First-principles data

When ordered Mg0.75Zn0.25O (Cm) is calculated with r²SCAN, the calculated minimum direct band gap is 3.21 eV. When SrLa2WO7 (P2_1/c) is calculated with HSE, the calculated minimum direct band gap is 4.33 eV. We ran HSE on OsSbTe (P2_1/c) and found that its calculated minimum direct band gap is 1.85 eV, its calculated energy gap including spin-orbit interaction is 1.47 eV, its density is 11.06 g/cm³ and its ΔE vs. competing phases is -20 meV atom⁻¹. When it is measured, the density is 10.96 g/cm³ (arsenopyrite type, 298 K, X-ray density). We ran HSE06+D3 on K2ZrI6 (R-3) and found that its calculated minimum direct band gap is 2.65 eV, its calculated energy gap including spin-orbit interaction is 2.34 eV, its density is 4.41 g/cm³ and its ΔE vs. competing phases is 17 meV atom⁻¹.